Calculated properties

Stillinger-Weber (force field) predicts that ordered ZnSe₀.₅S₀.₅ [Cm] has a volume of 21 Å³ per atom. r²SCAN gives Mg5 O6 Zn1 [P4̄m2] (remark: doubtful: it includes the strain energy of another functional's geometry) an energy of mixing from MgO and ZnO in the Pm-3n structure of -3.037 meV/atom. GGA-PBEsol predicts that a film with its surfaces parallel to the (101̄0) planes of GeTe (germanium telluride) (about 7 Å thick, with S for the outermost Te) has a mean distance to the nearest neighbour of 2.671 Å, a height between the outermost atoms of 4.963 Å and a distance from a replaced site to the nearest atom of the rest of the film of 2.636 Å. GGA-PBE predicts that ordered Zn₀.₂₅Cd₀.₇₅Se₀.₅S₀.₂₅Te₀.₂₅ [Pm] has a formation energy of -0.6 eV per atom. PET-OMat-S (machine-learned potential) predicts that the (1 1 0) surface of BC8 germanium (4.9 Å film, hydrogen-capped) has a surface energy relative to the bulk and H2 molecules of 0.270 J/m². GGA-PBE gives a neutral As vacancy (site 1 of 5) in Al8P3As5 [Cm] (32-atom cell) (remark: doubtful) a net spin moment of the cell of 0.111 μB and a largest spin moment on one atom of 0.016 μB. GGA-PBE predicts that the (1 0 0) surface of Al1 In2 N3 [Cmc2₁] (5.1 Å film) has an electron affinity of 4.5 eV. r2SCAN+D3(BJ) gives the (1 1 0) surface of sphalerite zinc telluride (19.3 Å film) (remark: doubtful: it includes the strain energy of another functional's geometry) a surface energy of 0.5 J/m². Measurements on it find a surface energy of 0.56 J/m² ((110) face, fracture energy, fracture experiments). GGA-PBEsol gives a N atom occupying an O lattice site (NO) (3-fold site) in gamma-HMnO₂ (1 in 16) a net spin moment of the cell of 1 μB and a largest spin moment on one atom of 3.035 μB. PET-OMAD-S (machine-learned potential) predicts that InPbI3 [Cmcm] has a bulk modulus of 19 GPa. GGA-PBEsol predicts that the (1 1 1) surface of Al3 Rh1 [Pm3̄m] (11.1 Å film) has a density of states within about 0.2 eV of the Fermi level of 0.322 states/eV per atom. rVV10 predicts that the (1 0 0) surface of ordered Sn₀.₂₅Si₀.₇₅ [Pmn2₁] (8.1 Å film, hydrogen-capped) has a theoretical band gap of 1.2 eV. GGA-PBEsol gives the (1 1 0) surface of ordered Hf₀.₅Ti₀.₅GeSi [F222] (6.5 Å film) a mean distance to the nearest neighbour of 2.484 Å, a distance between the film's outermost nuclei of 6.072 Å and a shortest distance between two atoms of 2.431 Å. GGA-PBEsol gives griceite (lithium fluoride) a lattice constant a of 4.003 Å, a density of 2.686 g/cm³, a mean distance to the nearest neighbour of 2.002 Å and a shortest distance between two atoms of 2.002 Å. Experiment gives it a = 4.025 Å (rock salt) and a density of 2.6 g/cm³ (rock-salt). PET-OMat-S (machine-learned potential) predicts that neutral He in an interstitial position (Heᵢ) in gray arsenic (32-atom cell, from the pure elements) has a formation energy of 1.0 eV. LDA gives ZrTiN2 [P4/mmm] a density of states within about 0.4 eV of the Fermi level of 0.398 states/eV per atom. PBE+D3(BJ) predicts that a neutral Sn interstitial (Snᵢ) in Se4 Sn1 Ti1 [P3m1] (24-atom cell) has a largest shift of a host atom of 0.270 Å. r²SCAN gives NaLiH2 [P4/mmm] a highest zone-centre vibration of the computed cell of 1042 cm⁻¹ and an energy of mixing from NaH and LiH in the Fm-3m structure of 61.93 meV/atom. HSE gives a two-dimensional structure of Se2 Sn1 Zn1 [R3m] (1 layer) a theoretical band gap of 2.0 eV. PBE+D3(BJ) gives a Ga atom occupying a Sn lattice site (GaSn) (site 3 of 3) in Pt1 Se8 Sn3 [P2/m] (1 in 6) a substitution energy of 0.2 eV. PET-MAD-S 1.6 (machine-learned potential) predicts that a Pb atom occupying an In lattice site (PbIn) (next to 3 In and 11 Li) in In4 Li5 [P3̄m1] (1 in 16) has a substitution energy of 0.3 eV. LDA predicts that the (100) surface of CsMnP [P4/nmm] (9.5 Å film) has a work function of 2.4 eV. r²SCAN gives LiBiBa6N2 [P-6m2] a volume of 37 Å³ per atom. GGA-PBEsol gives the (100) surface of Co2GeSi [P21] (13.4 Å film) a surface energy of 1.8 J/m². HSE predicts that the (112̄0) surface of C1 Ge2 Si2 Sn1 [P3m1] (3.8 Å film) has an electron affinity of 4.1 eV. r2SCAN+D3(BJ) gives a neutral O vacancy defect (VO) in cuprite (cuprous oxide) (24-atom cell, O-rich) (remark: doubtful: it includes the strain energy of another functional's geometry) a formation energy of 2.3 eV. r²SCAN gives the (0 1 0) surface of Co1 Na2 O4 Sn1 [C2/m] (4.7 Å film) (remark: doubtful: it includes the strain energy of another functional's geometry) a surface energy of 1.4 J/m². GGA-PBE predicts that a film with its surfaces parallel to the (112̄0) planes of NbN (niobium nitride) (about 9 Å thick, with Sc for the outermost Nb) has a density of states within about 0.2 eV of the Fermi level of 0.409 states/eV per atom. LDA gives a neutral Sb interstitial (Sbᵢ) in As5 Ga7 P1 Sb1 [Cm] (42-atom cell) a theoretical gap between filled and empty levels of 0.000 eV. PBE+D3 gives the (010) surface of Mg2CdZnO4 [Amm2] (12.0 Å film) an electron affinity of 4.4 eV. GGA-PBEsol predicts that ordered Mg₀.₇₅Zn₀.₂₅O [Cmmm] has a static dielectric constant of 13. GGA-PBEsol predicts that the (1 1 0) surface of Co3 Ru2 Si5 [P4/mmm] (4.1 Å film) has a surface energy of 1.6 J/m².